First-principles data

Task: estimate the HSE result for La₂Y₂LuP₅ (space group No. 12).
Answer: density of states within about 0.4 eV of the Fermi level 0.054 states/eV per atom

Task: estimate the TASK result for Mo substituting for W (site 4 of 5) in V2W5C2N5 (space group P3m1) (6.67% Mo).
Answer: density of states within about 0.4 eV of the Fermi level 0.307 states/eV per atom

Task: estimate the GGA-PBEsol result for Ti₃WZn₂ (space group No. 123).
Answer: density of states within about 0.4 eV of the Fermi level 0.870 states/eV per atom

Task: estimate the GGA-PBEsol result for copper incorporated on the nickel sublattice (site 1 of 8) in MnFe₃Co₄Ni₈ (space group No. 25) (Cu doping level: 6.25%).
Answer: density of states within about 0.4 eV of the Fermi level 0.951 states/eV per atom, spin polarisation near the Fermi level -23.80 %, net spin moment of the cell 43.5 μB and largest spin moment on one atom 3.069 μB

Task: estimate the GGA-PBEsol result for arsenic incorporated on the tin sublattice in K₂NbSnO₆ (space group No. 225) (substitution level 1/4).
Answer: density of states within about 0.4 eV of the Fermi level 0.408 states/eV per atom

Q: What does HSE give for a neutral niobium vacancy defect in NbPtB (space group No. 63) (30 atoms per supercell)?
A: The density of states within about 0.4 eV of the Fermi level is 0.345 states/eV per atom.

Task: estimate the rMS-RPBEl result for nickel incorporated on the cobalt sublattice (site 1 of 2) in G-phase Ti₆Co₇Al₁₆ (substitution level 1/7).
Answer: density of states within about 0.4 eV of the Fermi level 0.640 states/eV per atom

Task: estimate the WC result for titanium incorporated on the tin sublattice in Sc₃SnO (space group No. 12) (substitution level 1/6).
Answer: density of states within about 0.4 eV of the Fermi level 0.779 states/eV per atom

Q: What does r²SCAN+SOC give for Sc₄FeBi (space group No. 15)?
A: The density of states within about 0.4 eV of the Fermi level is 0.810 states/eV per atom.

Q: What does GGA-PBEsol give for tin incorporated on the indium sublattice (site 3 of 3) in ordered In₀.₇₅Al₀.₂₅P₀.₅Sb₀.₅ (space group No. 6) (substitution level 1/12)?
A: The density of states within about 0.4 eV of the Fermi level is 0.216 states/eV per atom.

Q: What does HSE give for ZrCo₂Zn (space group No. 123)?
A: The density of states within about 0.4 eV of the Fermi level is 0.184 states/eV per atom.

Q: What does rev-vdW-DF2 give for oxygen incorporated on the nitrogen sublattice (site 2 of 3) in Zr₃Nb₂MoN₆ (space group No. 187) (O doping level: 16.7%)?
A: The density of states within about 0.4 eV of the Fermi level is 0.395 states/eV per atom.

Q: What does r²SCAN+rVV10 give for Fe₃Co₇ (space group No. 187)?
A: The density of states within about 0.4 eV of the Fermi level is 0.881 states/eV per atom, the spin polarisation near the Fermi level is -71.00 % and the largest spin moment on one atom is 2.852 μB.

Q: What does r²SCAN give for a neutral zinc vacancy defect in Hf₅Ru₄Zn (space group No. 123) (40 atoms per supercell)?
A: The density of states within about 0.4 eV of the Fermi level is 0.304 states/eV per atom.

Task: estimate the r²SCAN result for manganese incorporated on the niobium sublattice in NbIr (space group No. 123) (substitution level 1/16).
Answer: density of states within about 0.4 eV of the Fermi level 0.701 states/eV per atom

Task: estimate the vdW-DF-cx result for oxygen incorporated on the nitrogen sublattice in BaPdN (space group No. 131) (substitution level 1/8).
Answer: density of states within about 0.4 eV of the Fermi level 0.476 states/eV per atom

Q: What does r²SCAN give for Pt2CoPdNi12 (space group Fmm2)?
A: The density of states within about 0.4 eV of the Fermi level is 1.254 states/eV per atom, the spin polarisation near the Fermi level is -76.80 %, the largest spin moment on one atom is 2.098 μB and the energy of mixing from PtCoNi6 and PtPdNi6 in the Pmm2 structure is -4.558 meV/atom.

Q: What does BEEF-vdW give for a neutral strontium self-interstitial in SrCa₈Pd₆ (space group No. 148) (30 atoms per supercell)?
A: The density of states within about 0.4 eV of the Fermi level is 0.459 states/eV per atom.

Q: What does GGA-PBEsol give for Re substituting for Sn in RhSn2 (space group I4/mcm) (1 in 16)?
A: The density of states within about 0.4 eV of the Fermi level is 0.512 states/eV per atom.

Task: estimate the DFT-LDA result for Pt₃NiAl₅ (space group No. 156).
Answer: density of states within about 0.4 eV of the Fermi level 0.532 states/eV per atom

Task: estimate the r²SCAN result for W substituting for Ti (next to 8 Ti and 4 Zn) in Ti4AuZn (space group P4/mmm) (1 in 16).
Answer: density of states within about 0.4 eV of the Fermi level 0.749 states/eV per atom

Task: estimate the r²SCAN result for germanium incorporated on the aluminum sublattice (site 3 of 4) in TiCo₂Ni₃Al₄ (space group No. 99) (substitution level 1/16).
Answer: density of states within about 0.4 eV of the Fermi level 0.638 states/eV per atom

Task: estimate the r²SCAN+SOC result for Ag₆Cu (space group No. 139).
Answer: density of states within about 0.4 eV of the Fermi level 0.263 states/eV per atom

Q: What does r²SCAN-L give for fluorine incorporated on the carbon sublattice (next to 6 Ta) in Ta₃Ti₂V₂C₇ (space group No. 166) (F doping level: 14.3%)?
A: The density of states within about 0.4 eV of the Fermi level is 0.421 states/eV per atom.

Task: estimate the r²SCAN result for magnesium incorporated on the scandium sublattice in Ba₃Sc₂ZrO₉ (space group No. 164) (Mg doping level: 25%).
Answer: density of states within about 0.4 eV of the Fermi level 0.898 states/eV per atom

Q: What does GGA-PBEsol give for ZrSb (space group No. 63)?
A: The density of states within about 0.4 eV of the Fermi level is 0.641 states/eV per atom.

Task: estimate the r²SCAN+D3(BJ)+SOC result for NbW₇ (space group No. 166).
Answer: density of states within about 0.4 eV of the Fermi level 0.365 states/eV per atom

Q: What does GGA-PBEsol give for SrCoGe2 (space group R-3m)?
A: The density of states within about 0.4 eV of the Fermi level is 0.725 states/eV per atom, the spin polarisation near the Fermi level is -10.85 % and the largest spin moment on one atom is 0.354 μB.

Task: estimate the rVV10 result for gallium incorporated on the zirconium sublattice in Hf₂Zr₂VS₁₀ (space group No. 12) (substitution level 1/4).
Answer: density of states within about 0.4 eV of the Fermi level 0.156 states/eV per atom, spin polarisation near the Fermi level 63.85 %, net spin moment of the cell 1 μB and largest spin moment on one atom 0.636 μB

Q: What does BEEF-vdW give for La₈P₄Se₃ (space group No. 12)?
A: The density of states within about 0.4 eV of the Fermi level is 0.648 states/eV per atom.

Task: estimate the DFT-LDA result for a neutral tin vacancy defect (site 4 of 4) in Sn₄GeSi₉ (space group No. 8) (42 atoms per supercell) (remark: doubtful: a label or description may not fit the structure that was computed).
Answer: density of states within about 0.4 eV of the Fermi level 0.193 states/eV per atom

Q: What does r²SCAN+rVV10 give for a neutral Sn-on-Ni antisite (next to 4 Cu, 4 Ni and 4 Sn) in Ni3Cu3Sn2 (space group Pmmm) (32-atom cell)?
A: The density of states within about 0.4 eV of the Fermi level is 0.433 states/eV per atom.